DFT results

Q: What does ωB97M-V/SMD//B3LYP-D4 with 12 explicit outer waters plus a DLPNO-CCSD(T) correction found without them give for the aqueous equilibrium [Ge(C4H4O6)(OH)3(H2O)]⁻ ⇌ [Ge(C4H3O6)(OH)3]²⁻ + H2O + H⁺ (ligand, in any protonation state: L-tartrate) (remark: the same calculation in ωB97M-V/SMD missed its lab check; the method's mean absolute error on like measurements is 1.9 log units)?
A: The acidity constant pK_a at 25 °C is 4.3.

Task: estimate the CCSD(T)//ωB97X-D3(BJ) result for the gas-phase ion-pair formation e⁻ + BMe2Br → BMeBr⁺ + CH3⁻ + e⁻ (remark: not checked against measurements).
Answer: thermochemical reaction threshold ΔE(0 K) 11.02 eV